Calculated properties

At the LDA level, Sc4PSe3 [Pm-3m] (+1% biaxial strain in the (111) plane) shows a calculated bandgap of 0.00 eV.
At the HSE06 level, CuHfLaS4 [Imma] shows a calculated bandgap of 1.25 eV.
At the PBEsol level, Ba2O6PbZr [Fm-3m] (uniaxial strain ε = -0.5% along [111]) shows a calculated bandgap of 2.38 eV.
At the HSE06 level, Ta2V2W [R-3m] shows a calculated bandgap of 0.00 eV.